a-InGaZnO4 (low density, 5.53 g/cc), O atom (bonded to 1 In, 1 Ga and 1 Zn; 3.52 Å from the defect) at an O vacancy (charge +2; the missing O was bonded to 2 In, 1 Ga and 1 Zn; nearest metals Ga at 2.2 Å, In at 2.3 Å, In at 2.6 Å, Zn at 3.7 Å and Zn at 3.7 Å)
functional: HSE06 on r2SCAN geometries
remark: such values missed their lab check; a learned potential made the glass; includes a lasting rearrangement of the glass
¹⁷O C_Q: -5.37 MHz